DFT results

r²SCAN predicts that V2MnSi6 [C222] has a maximum on-site magnetic moment of 1.18 μB, a net magnetization of 0.10 T, a Fermi-level spin polarization magnitude of 83 % and an energy by which FM order is favored over the best competing order of 21 meV per magnetic atom.

r2SCAN+U predicts that FeTi2O5 [Cmcm] has a volumetric mass density of 4.13 g/cm^3 and an E_compound − E_competing phases of 2 meV/atom.